Task: estimate the r2SCAN result for CaCuIn (P$\bar{6}$2m, #189).
Answer: volume 22.0 Å³ per atom

Task: estimate the r2SCAN result for Y$_{2}$Ir$_{4}$AlSn$_{3}$ (P$\bar{4}$m2, #115).
Answer: interband ε2 (3 eV) 12 and interband ε2 (5 eV) 8.2

Task: estimate the r2SCAN result for Na$_{3}$Ca$_{2}$ReO$_{6}$ (C2/m, #12).
Answer: energy above hull 45 meV/atom, cohesive energy 4.95 eV/atom, density 4.74 g/cm³ and formation energy with spin-orbit coupling -2.278 eV/atom

Task: estimate the r2SCAN result for NiPt$_{4}$ (I4/m, #87).
Answer: site moments (Ni) 1.05 μB and site moments (Pt) 0.39 μB

Q: What does HSE06 give for KIn2Sn2Cl7 (Imm2)?
A: The calculated band gap is 2.43 eV.

Task: estimate the r2SCAN result for WPd3 (Pmmn).
Answer: plasma frequency 4.36 eV, rms Fermi velocity 4.13 ×10⁵ m/s, resistivity times mean free path 11.6 ×10⁻¹⁶ Ω m², lowest plasma frequency 2.73 eV, highest plasma frequency 6.34 eV and resistivity times mean free path along best axis 5.36 ×10⁻¹⁶ Ω m²

Task: estimate the r2SCAN result for BaNiNpS$_{3}$ (Cmcm, #63).
Answer: site moments (Ni) -0.41 μB and site moments (Np) 3.16 μB

Q: What does r2SCAN shifted to the HSE06 gap give for ErLi3Se6Tb2 (C2/m, monoclinic)?
A: The refractive index at 589 nm (perpendicular to the ab plane) is 2.54, the refractive index at 589 nm (along b) is 2.69 and the refractive index at 589 nm (along a) is 2.69.

Task: estimate the r2SCAN result for Ca$_{2}$Ir$_{2}$Si$_{2}$C (C2/m, #12).
Answer: elastic constant (C11) 180 GPa, elastic constant (C12) 76.8 GPa, elastic constant (C13) 64.0 GPa, elastic constant (C22) 205 GPa, elastic constant (C23) 66.1 GPa and elastic constant (C33) 208 GPa

Task: estimate the r2SCAN result for Cu$_{4}$ZnS$_{4}$ (I$\bar{4}$2m, #121).
Answer: unscreened plasma energy of free electrons 4.07 eV, lowest plasmon 1.79 eV, width of clear window above plasmon 0.58 eV, sunlight absorbed by an opaque piece 52 %, daylight through a 10 nm film 91 % and width of hyperbolic range 0.00 eV

Q: What does r2SCAN give for Ti$_{5}$Sn$_{3}$ (P6$_{3}$/mcm, #193)?
A: The energy of formation is -0.39 eV per atom.

Task: estimate the r2SCAN result for BaSrGeO$_{4}$ (P2$_{1}$/m, #11).
Answer: mean electron mass 0.45 electron masses

Q: What does r2SCAN+rVV10 give for Rb$_{2}$NaCmBr$_{6}$ (Fm$\bar{3}$m, #225)?
A: The field gradient Vzz (Rb) is 0.00 ×10²¹ V/m², the field gradient Vzz (Na) is 0.00 ×10²¹ V/m², the field gradient Vzz (Cm) is 0.00 ×10²¹ V/m², the field gradient Vzz (Br) is 5.71 ×10²¹ V/m², the field gradient's asymmetry (Br) is 0.00 and the quadrupole coupling size (Br) is 42.6 MHz.

Q: What does r2SCAN give for CsGd(NH$_{2}$)$_{4}$ (Cc, #9)?
A: The hole mass (along b) is 4.9 m_e, the hole mass (at 9° from the normal to the ab plane) is 6.5 m_e and the hole mass (at 9° from a) is 8.9 m_e.

Task: estimate the r2SCAN result for V2FeRh3 (Cmmm).
Answer: magnetisation 0.086 T and spin polarisation at Fermi level -38 %

Q: What does r2SCAN give for La$_{2}$Zn$_{2}$Ge$_{3}$ (Cmcm, #63)?
A: The interband ε2 (0.5 eV) is 83, the interband ε2 (0.75 eV) is 55, the interband ε2 (1 eV) is 44, the interband ε2 (1.25 eV) is 28, the interband ε2 (1.5 eV) is 20 and the interband ε2 (2 eV) is 19.